formula & space group & system & method & remark & result \\
\hline
amorphous InGaZnO4 with 6.9 OH per nm² & - & reaction OH* + BuSH → SBu* + H2O (BuSH = butanethiol), 1.16 nm² cell & HSE06-D3(BJ)//r2SCAN+rVV10 & not checked against measurements; one patch of a glass that a learned potential made; the slab has a lower form & reaction energy (from the separated reactants to the adsorbed products) -0.75 eV; reaction energy (from the separated reactants to the separated products) -0.53 eV; desorption energy of the gaseous product 0.22 eV \\
α-Al2O3 & R-3c & Sb on Al's site, net spin 0 μB at charge 0 and 1 μB at charge -1 & DD-r2SCAN + one-dimensional multiphonon theory with HSE06 coupling & such values missed their lab check badly, and real capture can be far faster & direct multiphonon capture cross-section at 300 K (electron capture at charge 0) 2.3e-15 cm² \\
HF$_{2}$⁻-induced Si–Si bond breaking in water at a SiH$_{2}$-Si edge position of the H-passivated Si10 cage mimicking Si(100) & - & associative pathway, 3 additional explicit waters, etchant concentration 1 mol/L & LC-ωPBE-D3(BJ)/SMD//B3LYP-D4 & this method missed its lab check; rough, as its top isn't a saddle; B3LYP-D4 and ωB97M-V disagree, so the saddle may be misplaced & Gibbs energy barrier at 25 °C (largest rise from the reactants or any minimum reached first) 122.1 kJ/mol; log10 of the Eyring rate per bond in s⁻¹ (25 °C, 1 mol/L of etchant) -8.6 \\
gas-phase dissociative electron attachment e⁻ + Fe(acac)2 → Fe(acac)⁻ + acac & - & acac: acetylacetonato & ωB97M-V//ωB97X-D3(BJ) & not checked against measurements & thermochemical threshold energy at 0 K 4.26 eV \\
AlMe3 adsorbed on hydroxylated monoclinic HfO2(001), with 7.6 bridging OH per nm² & - & coverage 0.95 per nm², intact & r2SCAN+rVV10 & - & net Bader charge on the adsorbate 0.10 e; vacuum level shift on adsorption 0.16 eV \\
gaseous PCl2Br⁻ & - & doublet, anion of: bromodichlorophosphine & ωB97X-D3(BJ) & - & harmonic wavenumber (mode 1 of 6 in ascending order) 27 cm-1; harmonic wavenumber (mode 2 of 6 in ascending order) 112 cm-1; harmonic wavenumber (mode 3 of 6 in ascending order) 139 cm-1; harmonic wavenumber (mode 4 of 6 in ascending order) 204 cm-1; harmonic wavenumber (mode 5 of 6 in ascending order) 271 cm-1; harmonic wavenumber (mode 6 of 6 in ascending order) 507 cm-1 \\
c-Si (Fd-3m) at a substitutional Al doping level of 3.9×10²⁰ cm⁻³ (atomic fraction 0.781%) & - & periodically repeated neutral dopants, lattice constants fixed at the undoped r2SCAN values, no SOC & LAK on r2SCAN geometries & not checked against measurements & Fermi level below the valence band edge (undoped host with as many holes in jellium) 0.163 eV \\
α-GeTe & R3m, no. 160 & B interstitial & hybrid DFT (HSE06) & a lower state may be missing; a charge may not be stable; this method missed its lab check on levels & emission width at 300 K (hole capture at charge -3) 0.19 eV \\
α-cristobalite SiO$_{2}$(101) with an F coverage of 4.9 nm⁻² & - & ligand transfer F* + Hacac → acac* + HF, which hands acac to a top Si atom (originally bonded to 3 O and 1 F), surface area of 1.63 nm² per cell & ωB97M-V//r2SCAN+rVV10 & not checked against measurements & adsorption energy before reaction (negative if bound) -0.56 eV; reaction energy (from the separated reactants to the adsorbed products, before desorption) 0.24 eV; reaction energy (from the separated reactants to the separated products, in the surface's lowest form found) 0.33 eV \\
CH$_{2}$C(O)CHCC(C)CC* + O* → CHC(O)CHCC(C)CC* + OH* step on the (10$\bar{1}$1) surface of Ru & - & - & rev-vdW-DF2 & - & C-H distance in the transition state (breaking bond) 1.40 Å; H-O distance in the transition state (forming bond) 1.30 Å; magnitude of the transition state's imaginary frequency (rigid slab) 1622 cm-1; net Bader charge on the adsorbate in the transition state -2.75 e; zero-point correction to the forward barrier -0.14 eV \\
single O$_{2}$ molecule in an interstitial position in amorphous 1:5 In-Zn oxide & - & at a site beside a void where it rests at charge 0 as a triplet O2 molecule, with O bonded to In at 2.62 Å, and O bonded to Zn at 2.44 Å, Fermi level at the conduction band minimum, against O2 gas & DD-PBE0 & a learned potential made the glass; not checked against measurements, and a related check on crystals missed; without dispersion; one site in one model & formation energy (charge 0) 1.09 eV \\
monolayer MoS2, after replacing 11.5 S per nm² by Cl & - & removal of one surface atom as MoCl5(g), 1.40 nm² cell & HSE06//r2SCAN+rVV10 & not checked against measurements; an upper bound; its electronic state is in doubt & removal energy (at the easiest site found, with any ligands taken from the surface) 9.02 eV \\